When the removal of one surface atom as GeS(g) on initially bare Ge(100), with buckled dimers (p(2×2)), after adsorbing 9.4 S per nm² (1.28 nm² cell) is calculated with r²SCAN+rVV10 (remark: not checked against measurements; a rebuilt layer, which a real surface needn't reach; an upper bound), the ΔE_rem (minimum over sites found, any ligands supplied by the surface) is 3.02 eV.
When the removal of one surface atom as NH3(g) on HCl-loaded (1.0 per nm²) GaN(10-10) with one NH2 bound to each top Ga and one H bound to each top N (0.99 nm² cell) is calculated with rev-vdW-DF2//r²SCAN+rVV10 (remark: not checked against measurements; an upper bound), the ΔE_rem (minimum over sites found, any ligands supplied by the surface) is 0.43 eV.
We ran RPBE//r²SCAN+rVV10 on the removal of one surface atom as PI3(g) on I-covered InP(110) at a coverage of 4.1 I atoms/nm², starting from the clean surface (1.47 nm² cell) (remark: not checked against measurements; a rebuilt layer, which a real surface needn't reach; an upper bound) and found that its ΔE_rem (minimum over sites found, any ligands supplied by the surface) is 3.63 eV.
When the removal of one surface atom as ZrCl4(g) on rearranged, initially bare m-ZrO2(001) slab with O replaced at an areal density of 2.8 nm⁻² by 2 Cl per O (1.07 nm² cell) is calculated with r²SCAN+rVV10 (remark: not checked against measurements; a rebuilt layer, which a real surface needn't reach; an upper bound), the ΔE_rem (minimum over sites found, any ligands supplied by the surface) is 4.53 eV.
When the removal of one surface atom as SiCl4(g) on H-capped 4H-SiC(000-1) with 9.2 H per nm² swapped for Cl (one H on every top C before exchange) (0.98 nm² cell) is calculated with r²SCAN+rVV10 (remark: not checked against measurements; a rebuilt layer, which a real surface needn't reach; an upper bound; on the hexagonally stacked one of this polytype's two terraces), the ΔE_rem (minimum over sites found, any ligands supplied by the surface) is 7.16 eV.
We ran r²SCAN+rVV10 on the removal of one surface atom as Ru(g) on F-covered Ru(10-10) at a coverage of 13.1 F atoms/nm², starting from the clean surface (0.92 nm² cell) (remark: not checked against measurements; an upper bound; r2SCAN+rVV10's magnetism here may be an artefact) and found that its ΔE_rem (minimum over sites found, any ligands supplied by the surface) is 6.44 eV.
We ran RPBE//r²SCAN+rVV10 on the removal of one surface atom as CO(g) on diamond(100)-(2×1), with one H on each dimer atom, after adsorbing 7.9 O per nm² (1.01 nm² cell) (remark: not checked against measurements; an upper bound) and found that its ΔE_rem (minimum over sites found, any ligands supplied by the surface) is 3.57 eV.
When the removal of one surface atom as AlBr2(g) on Br-covered Al(100) at a coverage of 9.4 Br atoms/nm², starting from the clean surface (1.27 nm² cell) is calculated with RPBE//r²SCAN+rVV10 (remark: not checked against measurements; a rebuilt layer, which a real surface needn't reach; an upper bound), the ΔE_rem (minimum over sites found, any ligands supplied by the surface) is 1.17 eV.